Within GGA-PBEsol, In2AsSb (space group P-4m2) is found to have a unit-cell edge length a of 4.465 Å, a c-axis length of 6.299 Å, a calculated density of 5.636 g cm⁻³, a mean nearest-neighbor separation of 2.703 Å, a shortest center-to-vertex distance in the Sb coordination polyhedron of 2.794 Å and a maximum first-shell bond length around antimony of 2.794 Å.
Within GGA-PBEsol, alpha-AuTi3 (space group Pm-3m) is found to have a bulk modulus K of 147 GPa.
Within DFT-LDA, Ge2SiN4 (space group P21/m) (+2.4% biaxial strain in the (001) plane, other dimensions held) is found to have a hole effective mass m_h* harmonically averaged over directions of 1.253 m_0 and a half-trace of the in-plane stress tensor (compression negative) of 11.08 GPa.
Cs3Bi (space group Fm-3m) was studied in MS2, where its calculated band gap equals 0.8 eV. As measured, it has a band gap of 0.55 eV (β).